Computed values

When a (103)-oriented surface of SrCu₂Si₂ (#139) is calculated with r²SCAN, the work function is 3.49 eV.
When a (100)-oriented surface of Sm₅Ir₃ (#130) is calculated with r²SCAN, the work function is 3.08 eV.
When a (112̄1)-oriented surface of KAg₃Au₂ (#191) is calculated with r²SCAN, the work function is 3.62 eV.
When a (112)-oriented surface of BaPd₄Sb₄ (#63) is calculated with r²SCAN, the work function is 3.99 eV.
We ran r²SCAN on a (101̄3)-oriented surface of Sc₃HfTe₄ (#164) and found that its work function is 3.50 eV.
Measurements on TiSi2 (Fddd) find a work function of 4.1 eV. We ran r²SCAN on the (010) surface of C49 TiSi2 (Cmcm) and found that its work function is 4.18 eV.
We ran r²SCAN on the (132) surface of Zr3GeO (Cmcm) and found that its work function is 3.45 eV.
When a (100)-oriented surface of Li₂In₃Ge₃ (#44) is calculated with PBEsol, the work function is 4.34 eV.
When the (211) surface of fluorite-type PtAl2 (Fm-3m) is calculated with r²SCAN, the work function is 4.21 eV.
We ran r²SCAN on a (111)-oriented surface of LiPd₂Ga (#123) and found that its work function is 4.28 eV.
When a (111)-oriented surface of L12 PdCu₃ is calculated with PBEsol, the work function is 4.93 eV.
When a (202̄1)-oriented surface of Ir₂B (#194) is calculated with r²SCAN, the work function is 5.33 eV.
When a (0001)-oriented surface of Co₂PtAl₃ (#164) is calculated with r²SCAN, the work function is 4.84 eV.
We ran r²SCAN on the (110) surface of Li2PtSi (F-43m) and found that its work function is 3.80 eV.
When a (001)-oriented surface of CoMn₄N₅ (#87) is calculated with r²SCAN, the work function is 3.96 eV.
When a (112)-oriented surface of ZnGaAl₂ (#123) is calculated with r2SCAN+rVV10, the work function is 4.29 eV.
We ran r²SCAN on a (010)-oriented surface of ZnBeP₂ON₄ (#36) and found that its work function is 5.56 eV.
We ran r²SCAN on a (011̄8)-oriented surface of MnCo₄ (#166) and found that its work function is 4.45 eV.
We ran r²SCAN on a (001)-oriented surface of MgAlB₄ (#65) and found that its work function is 4.73 eV.
We ran PBEsol on a (102)-oriented surface of PdHgAs (#139) and found that its work function is 4.52 eV.
When a (102)-oriented surface of Na₇Ca₂Pd (#123) is calculated with r²SCAN, the work function is 2.73 eV.
We ran r²SCAN on a (112̄0)-oriented surface of PtS (#180) and found that its work function is 5.67 eV.
When the (01-15) surface of Y2Th2N3 (R-3m) is calculated with r²SCAN, the work function is 2.51 eV.
We ran r²SCAN on the (001) surface of orthorhombic perovskite CaCoO3 (Pnma) and found that its work function is 5.66 eV.
We ran r²SCAN on the (001) surface of ScHf2N3 (I4/mmm) and found that its work function is 1.91 eV.
We ran r²SCAN on the (102) surface of NdCuSb2 (P4/nmm) and found that its work function is 3.97 eV.
When a (210)-oriented surface of RbBiO₃ (#221) is calculated with r²SCAN, the work function is 5.64 eV.
We ran r²SCAN on a (211)-oriented surface of Ba₂MgTaO₆ (#225) and found that its work function is 5.01 eV.
When a (110)-oriented surface of YMgAu₄ (#216) is calculated with r²SCAN, the work function is 3.93 eV.
We ran r²SCAN on a (112)-oriented surface of Cu₄Si₅S₈ (#119) and found that its work function is 5.22 eV.
We ran r2SCAN+D4 on a (101̄0)-oriented surface of Li₆BiTe₂ (#164) and found that its work function is 3.81 eV.
We ran PBEsol on a (011)-oriented surface of Sr₂ReC₂ (#62) and found that its work function is 1.57 eV.